Compound, Space group, System, Theory, Remark, Result
nitrided SiO2 on 4H-SiC(11-20), -, Si atom (bonded to 1 H at 1.79 Å and 3 C at 1.83 to 1.86 Å; bonded to the added H; 3.9 Å into the 4H-SiC from the interface) at interstitial H (charge +1; 3.3 Å into the 4H-SiC from the interface) in a stack, r²SCAN ΔSCF on HSE06 geometries, atoms' shifts narrowly missed their lab check; one small model of the interface; the frozen core made Si's shifts 12% too large in test molecules, ΔE_B(Si 2p) relative to the mean E_B inside the 4H-SiC without the defect 1.14 eV
SiO2/strained-Si0.75Ge0.25(001) (in-plane lattice constant of Si), -, "Si atom (bonded to 1 H at 1.70 Å, 3 Si at 2.32 to 2.33 Å and 1 Ge at 2.56 Å; bonded to the added H; 7.7 Å into the Si0.75Ge0.25 from the interface) at interstitial H (charge -1; 8.7 Å into the Si0.75Ge0.25 from the interface) in a stack", HSE06 ΔSCF, atoms' shifts narrowly missed their lab check; one small model of the interface; the alloy is an ordered stand-in; the frozen core made Si's shifts 12% too large in test molecules, "ΔBE (Si 2p, same atom, with defect minus without) -0.49 eV"
SiO2 film on the Si(001) substrate, -, "Si atom (bonded to 1 P at 2.29 Å and 3 Si at 2.34 to 2.41 Å; bonded to the added P; 1.9 Å into the Si from the interface) at a Si dangling bond (backed by three Si, a model of the Pb1 centre) with P in place of the Si (charge 0; 0.6 Å into the Si from the interface) in a stack", r²SCAN ΔSCF on HSE06 geometries, atoms' shifts narrowly missed their lab check; one small model of the interface; the frozen core made Si's shifts 12% too large in test molecules, ΔE_B(Si 2p) referenced to the mean E_B inside the Si without the defect 0.31 eV
Si3N4 film on the Si(001) substrate, -, Si atom (bonded to 4 Si at 2.32 to 2.37 Å; 3.2 Å from the defect's centre; 7.9 Å into the Si from the other interface) at interstitial H (charge +1; 8.3 Å into the Si from the interface) in a stack, r²SCAN ΔSCF on HSE06 geometries, atoms' shifts narrowly missed their lab check; one small model of the interface; the frozen core made Si's shifts 12% too large in test molecules, ΔE_B(Si 2p) referenced to the mean E_B inside the Si without the defect 0.39 eV
pseudomorphic Si0.5Ge0.5 on Si(001), -, Si atom (bonded to 2 Si at 2.35 to 2.41 Å and 1 Ge at 2.40 Å; 2.1 Å from the defect's centre; 6.2 Å into the Si0.5Ge0.5 from the interface) at a Ge vacancy (charge -1; spin moment 1 μB; 4.9 Å into the Si0.5Ge0.5 from the interface) in a stack, HSE06 ΔSCF, "atoms' shifts narrowly missed their lab check; one small model of the interface; the mean of any spin-split line; includes a move of the unpaired electrons, which photoemission may not show; the frozen core made Si's shifts 12% too large in test molecules", Si 2p BE shift (reference: mean line position inside defect-free Si0.5Ge0.5) -0.78 eV
Si3N4 on the polar planes of GaN, -, Si atom (bonded to 4 N at 1.72 to 1.82 Å; 3.0 Å from the defect's centre; 4.1 Å into the amorphous Si3N4 from the interface at the Ga face (0001) of GaN) at an N vacancy (charge +3; 5.1 Å into the amorphous Si3N4 from the interface at the Ga face (0001) of GaN) in a stack, r²SCAN ΔSCF on HSE06 geometries, atoms' shifts narrowly missed their lab check; one small model of the interface; includes a wider rearrangement of the stack; a lower structure may be missing; the frozen core made Si's shifts 12% too large in test molecules, "ΔBE (Si 2p, same atom, with defect minus without) 1.55 eV"
SiO2 on Si3N4, -, Si atom (bonded to 3 O at 1.59 to 1.83 Å and 1 N at 1.67 Å; 2.5 Å from the defect's centre; 1.2 Å into the amorphous SiO2 from the interface) at an O vacancy (charge +2; 0.2 Å into the amorphous SiO2 from the interface) in a stack, PBEsol ΔSCF on HSE06 geometries, atoms' shifts narrowly missed their lab check; one small model of the interface; the defect has rebonded away from its first site; a final state kept from drawing electrons into an empty level; the frozen core made Si's shifts 12% too large in test molecules, "ΔBE (Si 2p, same atom, with defect minus without) 1.83 eV; Si 2p core-level shift in the initial-state approximation, with respect to the same atom in the absence of the defect 1.98 eV; Si 2p ΔBE, final-state part (with defect minus without, same atom) -0.15 eV"
HfZrO4, Pc, "La on Zr's site next to Si on Hf's site, polar orthorhombic phase, Hf and Zr in alternate (001) planes, charge -1, atom: Si with 4 O at 1.65 to 1.70 Å, part of the defect", HSE06 ΔSCF on r²SCAN geometries, such values missed their lab check; the frozen core may make Si's shifts 10 to 20% too large, Si 2p XPS chemical shift vs. Si on the Hf site (q = 0) -0.47 eV
HfO2/SiO2 on Si0.75Ge0.25(001) strained to Si, -, "Si atom (bonded to 1 H at 1.47 Å, 2 Si at 2.34 to 2.35 Å and 1 Ge at 2.39 Å; bonded to the added H; 1.5 Å into the Si0.75Ge0.25 from the Si0.75Ge0.25/SiO2 interface at the channel's upper face) at a Si vacancy with added 4 H (charge 0; 3.0 Å into the Si0.75Ge0.25 from the Si0.75Ge0.25/SiO2 interface at the channel's upper face) in a stack", r²SCAN ΔSCF on HSE06 geometries, atoms' shifts narrowly missed their lab check; one small model of the interface; the alloy is an ordered stand-in; the frozen core made Si's shifts 12% too large in test molecules, Si 2p BE shift (reference: mean line position inside defect-free Si0.75Ge0.25) -0.13 eV
Si0.75Ge0.25 biaxially strained to match the underlying Si(001) substrate, -, Si atom (bonded to 3 Si at 2.34 to 2.43 Å; 2.1 Å from the defect's centre; 7.6 Å into the Si0.75Ge0.25 from the other interface) at a Si vacancy (charge -2; 7.6 Å into the Si0.75Ge0.25 from the interface) in a stack, PBEsol ΔSCF on HSE06 geometries, atoms' shifts narrowly missed their lab check; one small model of the interface; the frozen core made Si's shifts 12% too large in test molecules, "ΔBE (Si 2p, same atom, with defect minus without) -0.74 eV; Si 2p core-level shift in the initial-state approximation, with respect to the same atom in the absence of the defect -0.54 eV; Si 2p ΔBE, final-state part (with defect minus without, same atom) -0.20 eV"
film of ZrO2 on SiO2-covered Si(001), -, Si atom (bonded to 3 Si at 2.35 to 2.42 Å; 0.0 Å from the defect's centre; 0.4 Å into the Si from the Si/SiO2 interface at the channel's lower face) at a Si dangling bond (backed by three Si) (charge -1; 0.4 Å into the Si from the Si/SiO2 interface at the channel's lower face) in a stack, r²SCAN ΔSCF on HSE06 geometries, atoms' shifts narrowly missed their lab check; one small model of the interface; the frozen core made Si's shifts 12% too large in test molecules, "ΔBE (Si 2p, same atom, with defect minus without) -1.42 eV"
amorphous Al2O3 on amorphous SiO2, -, Si atom (bonded to 1 H at 1.48 Å and 3 O at 1.58 to 1.66 Å; bonded to the added H; 0.2 Å into the amorphous Al2O3 from the interface) at an O vacancy with added 2 H (charge 0; 0.8 Å into the amorphous Al2O3 from the interface) in a stack, HSE06 ΔSCF, atoms' shifts narrowly missed their lab check; one small model of the interface; the frozen core made Si's shifts 12% too large in test molecules, "ΔBE (Si 2p, same atom, with defect minus without) 0.21 eV"
c-Si, -, "substitutional Se impurity adjacent to a substitutional Pt impurity (Se_{Si}–Pt_{Si}), charge +2, atom: Si with 3 Si at 2.33 to 2.35 Å and 1 Se at 2.46 Å, 2.5 Å from the defect", HSE06 ΔSCF on r²SCAN geometries, such values missed their lab check; one k-point can split like atoms by about 0.3 eV; the frozen core may make Si's shifts 10 to 20% too large, Si 2p core-level shift relative to the perfect crystal 1.38 eV
Si4O5N2 film on the Si(001) substrate, -, "Si atom (bonded to 1 O at 1.68 Å and 3 Si at 2.32 to 2.36 Å; bonded to the added O; 1.0 Å into the Si from the interface) at a Si dangling bond (backed by three Si, a centre of the Pb family) with added OH (charge 0; 0.7 Å into the Si from the interface) in a stack", PBEsol ΔSCF on HSE06 geometries, atoms' shifts narrowly missed their lab check; one small model of the interface; the frozen core made Si's shifts 12% too large in test molecules, "ΔBE (Si 2p, same atom, with defect minus without) 0.63 eV; Si 2p core-level shift in the initial-state approximation, with respect to the same atom in the absence of the defect 0.52 eV; Si 2p ΔBE, final-state part (with defect minus without, same atom) 0.11 eV"
4H-SiC, P63mc, "Sc substitutional on Si adjacent to a Cl substitutional on C (Sc_{Si}–Cl_{C}), 4H polytype, charge -2, on the C site with 4 Si at 1.88 to 1.90 Å and the Si site with 4 C at 1.88 to 1.89 Å, atom: Si with 3 C at 1.85 to 1.86 Å and 3 Si at 2.43 to 2.51 Å, 2.6 Å from the defect", PBEsol ΔSCF on r²SCAN geometries, such values missed their lab check; the frozen core may make Si's shifts 10 to 20% too large, Si 2p binding energy shift with respect to the corresponding site in the pristine bulk -1.50 eV; Si 2p core-level shift with respect to the site-averaged pristine bulk value -1.48 eV
β-Si3N4, -, "Rh at an interstitial site (Rh_{i}), charge -3, atom: Si with 4 N at 1.82 to 1.93 Å and 1 Rh at 2.38 Å, 2.4 Å from the defect", r²SCAN ΔSCF, "such values missed their lab check; metastable, as the same atoms form a lower defect; the frozen core may make Si's shifts 10 to 20% too large", Si 2p core-level shift relative to the perfect crystal -2.39 eV; initial-state contribution to the Si 2p core-level shift relative to the perfect crystal -1.80 eV; final-state contribution to the Si 2p core-level shift relative to the perfect crystal -0.59 eV
Si3N4 on the polar planes of Al0.25Ga0.75N, -, Si atom (bonded to 4 N at 1.64 to 1.81 Å; 1.6 Å from the defect's centre; 4.3 Å into the amorphous Si3N4 from the interface at the N face (000-1) of Al0.25Ga0.75N) at an N dangling bond (backed by two Si) (charge -1; 3.5 Å into the amorphous Si3N4 from the interface at the N face (000-1) of Al0.25Ga0.75N) in a stack, PBEsol ΔSCF on HSE06 geometries, atoms' shifts narrowly missed their lab check; one small model of the interface; the frozen core made Si's shifts 12% too large in test molecules, "ΔBE (Si 2p, same atom, with defect minus without) -1.19 eV; Si 2p core-level shift in the initial-state approximation, with respect to the same atom in the absence of the defect -1.17 eV; Si 2p ΔBE, final-state part (with defect minus without, same atom) -0.02 eV"
amorphous SiO2 between Ru(0001) electrodes with 1.1 more O per nm², -, Si atom (bonded to 3 O at 1.65 to 1.67 Å and 1 N at 1.65 Å; bonded to the added N; 5.4 Å into the amorphous SiO2 from the electrode's outer plane) at N on O's site (4.4 Å into the amorphous SiO2 from the electrode's outer plane) in a stack, LAK ΔSCF on r²SCAN geometries, atoms' shifts narrowly missed their lab check; one small model of the interface; the frozen core made Si's shifts 12% too large in test molecules, "ΔBE (Si 2p, same atom, with defect minus without) -2.77 eV"
SiO2 on Si0.5Ge0.5(001) strained to Si, -, Si atom (bonded to 3 O at 1.62 to 1.65 Å and 1 Si at 2.51 Å; 1.3 Å from the defect's centre; 5.3 Å into the amorphous SiO2 from the interface) at an O vacancy (charge 0; 4.5 Å into the amorphous SiO2 from the interface) in a stack, r²SCAN ΔSCF on HSE06 geometries, atoms' shifts narrowly missed their lab check; one small model of the interface; the alloy is an ordered stand-in; the frozen core made Si's shifts 12% too large in test molecules; includes this model's interface dipole, Si 2p BE shift (reference: mean line position inside defect-free Si0.5Ge0.5) 3.77 eV
zinc-blende GaAs, F-43m, "Si substitutional on Ga adjacent to a C substitutional on As (Si_{Ga}–C_{As}), charge 0, atom: Si with 1 C at 1.90 Å and 3 As at 2.45 Å, part of the defect", HSE06 ΔSCF on r²SCAN geometries, such values missed their lab check; one k-point can split like atoms by about 0.3 eV; the frozen core may make Si's shifts 10 to 20% too large, Si 2p XPS chemical shift vs. Si on the Ga site (q = +1) -0.18 eV
film of HfO2 on SiO2-covered Si(001), -, "Si atom (bonded to 1 F at 1.60 Å, 1 O at 1.62 Å and 2 Si at 2.33 to 2.34 Å; bonded to the added F; 0.5 Å into the Si from the Si/SiO2 interface at the channel's lower face) at a Si dangling bond (backed by two Si and one O) with added F (charge 0; 0.1 Å into the amorphous SiO2 from the Si/SiO2 interface at the channel's lower face) in a stack", r²SCAN ΔSCF on HSE06 geometries, atoms' shifts narrowly missed their lab check; one small model of the interface; the frozen core made Si's shifts 12% too large in test molecules, "ΔBE (Si 2p, same atom, with defect minus without) 0.84 eV"
Si2N2O film on the Si(001) substrate, -, "Si atom (bonded to 2 O at 1.62 to 1.66 Å, 1 N at 1.73 Å and 1 Si at 2.59 Å; 1.3 Å from the defect's centre; 3.3 Å into the amorphous Si2N2O from the interface) at an O vacancy (charge 0; 2.8 Å into the amorphous Si2N2O from the interface) in a stack", HSE06 ΔSCF, atoms' shifts narrowly missed their lab check; one small model of the interface; the frozen core made Si's shifts 12% too large in test molecules, "ΔBE (Si 2p, same atom, with defect minus without) -0.74 eV"
amorphous SiO2 on β-Ga2O3(-201), -, Si atom (bonded to 4 O at 1.57 to 1.79 Å; 3.3 Å from the defect's centre; 3.6 Å into the amorphous SiO2 from the interface) at an O vacancy (charge +2; 1.3 Å into the amorphous SiO2 from the interface) in a stack, HSE06 ΔSCF, atoms' shifts narrowly missed their lab check; one small model of the interface; includes a wider rearrangement of the stack; atoms move off their sites; the frozen core made Si's shifts 12% too large in test molecules, "ΔBE (Si 2p, same atom, with defect minus without) 1.04 eV"
orthorhombic Hf0.5Zr0.5O2(100) on amorphous SiO2, -, Si atom (bonded to 4 O at 1.57 to 1.68 Å; 2.8 Å from the defect's centre; 1.0 Å into the amorphous SiO2 from the interface) at an O vacancy with added F (charge +1; 0.4 Å into the orthorhombic Hf0.5Zr0.5O2 from the interface) in a stack, r²SCAN ΔSCF on HSE06 geometries, atoms' shifts narrowly missed their lab check; one small model of the interface; the alloy is an ordered stand-in; the frozen core made Si's shifts 12% too large in test molecules, "ΔBE (Si 2p, same atom, with defect minus without) 0.54 eV"